DFT results

Sc2YN3 (C2/m) was studied in PBE, where its cell parameter a equals 5.709 angstrom, its length of lattice vector b equals 9.867 angstrom and its unit-cell edge length c equals 3.279 angstrom. Within r2SCAN+D3(BJ), Sr2PH (P3m1) is found to have a calculated minimum direct band gap of 1.824 eV. Within PBE+D3(BJ), ordered Mg0.75Zn0.25Se (R-3m) is found to have a calculated max. energy gap near E_F of 0.788 eV and a calculated E_gap (HOMO-LUMO) of 0.788 eV. A 2D slab of SnHfS2Se2 (Pm) (1 layer) was studied in HSE06, where its calculated bandgap equals 0.2 eV. Within PBEsol, matlockite-type BaHCl is found to have a cell parameter a of 4.349 angstrom, a unit-cell edge length c of 7.089 angstrom, a density of 4.305 g/cm3, an average distance from each atom to its closest neighbor of 2.813 angstrom and a shortest interatomic contact of 2.628 angstrom. Measurements on BaHCl (P4/nmm) find a = 4.399, c = 7.188 Å (PbFCl type) and a density of 4.15 g/cm³ (PbFCl type). Within PBE, the (001) surface of NaTl (Fd-3m) (11.2 Å film) (remark: doubtful) is found to have a density of electronic states g(E) within roughly 0.2 eV on either side of the Fermi level of 0.430 states/eV per atom. Bi4O4IBr3 (Pm) was studied in PBEsol, where its total (electronic + ionic) dielectric constant equals 26. Within r²SCAN, an ordered Hf0.5Zr0.5Si(0 1 0) slab (Pmc21) (15.7 Å film) is found to have a work function φ of 3.9 eV. Cs3Sr2PbCl9 (P-3m1) was studied in r²SCAN, where its volume per atom equals 37 Å^3/atom. ordered Cd0.1Hg0.7Zn0.2Te (P1) was studied in LDA (remark: doubtful: it includes the strain energy of another functional's geometry), where its formation enthalpy equals -0.2 eV per atom. Within PBEsol, a neutral C vacancy (site 1 of 2) in 4H-SiC (P63mc) (32-atom cell) is found to have an average outward relaxation of the first-neighbor shell around the defect of 0.026 angstrom and a maximum host-atom displacement Δr_max of 0.050 angstrom. Within WC, a neutral vacancy on the Si sublattice (VSi) (next to 3 Mo, 5 Si and 2 W) in ordered W0.5Mo0.5Si2 (C2/m) (36-atom cell) is found to have a density of electronic states g(E) within roughly 0.4 eV on either side of the Fermi level of 0.299 states/eV per atom.